Calculated properties

| Compound | Space group | Theory | Calculated E_g (direct) [eV] | Calculated fundamental gap including spin–orbit effects [eV] |
|---|---|---|---|---|
| Sr2EuOsO6 | P21/c | r²SCAN | 0.11 | 0.07 |